DFT results

the titanium gallium carbide Ti2GaC (space group #166) was studied in optB86b-vdW, where its ΔH_f equals -0.81 eV/atom.
intermetallic MnNi7 (space group #225) was studied in r2SCAN+rVV10, where its ΔH_f equals -0.09 eV/atom.
the calcium palladium bismuth oxide CaPdBi2O6 (space group #146) was studied in WC, where its ΔH_f equals -1.43 eV/atom.
Within PET-OMAD-S (machine-learned potential), InAl3N3Sb (space group #6) is found to have a ΔH_f of -0.52 eV/atom.
Ti2HfNbRu4 (space group P4/mmm) was studied in rev-vdW-DF2, where its ΔH_f equals -0.62 eV/atom.
Within DFT-r2SCAN, CsK2InCl4 (space group P2/m) is found to have a ΔH_f of -1.89 eV/atom.
Within DFT-HSE06, NaAg3Br3I (space group P4/mmm) is found to have a ΔH_f of -0.77 eV/atom.
Within vdW-DF-cx, intermetallic MoCu4Al3 (space group #123) (remark: doubtful: it includes the strain energy of another functional's geometry) is found to have a ΔH_f of -0.06 eV/atom.
Within PET-OMat-S+D3(BJ) (machine-learned potential), the potassium gold copper telluride K2AuCuTe2 (space group #12) is found to have a ΔH_f of -0.53 eV/atom.
CsRbNa2S2 (space group P4mm) was studied in MS2, where its ΔH_f equals -1.20 eV/atom.
Within DFT-PBEsol, Cs3Rb3Zn2HgTe3 (space group #44) is found to have a ΔH_f of -0.56 eV/atom.
Within rev-vdW-DF2, Na5H3F2 (space group C2/m) is found to have a ΔH_f of -1.20 eV/atom.